First-principles data

GeMo₃Nb₃Pb (R3, rhombohedral) by MACE-MPA-0 (machine-learned potential) -> volume 17.3 Å³/atom